{"compound": "gaseous AlF3(OMe2)⁻", "system": "doublet, in loosely held pieces, anion of: (dimethyl ether)trifluoroaluminium", "method": "ωB97X-D3(BJ)", "remark": "the ion is at best metastable", "shortest Al-F distance [Å]": 1.710, "Al-O distance [Å]": 4.518}
{"compound": "gaseous AlF3(NHMe2)⁺", "system": "doublet, in loosely held pieces, cation of: (dimethylamine)trifluoroaluminium", "method": "ωB97X-D3(BJ)", "shortest Al-F distance [Å]": 1.624, "Al-N distance [Å]": 4.417}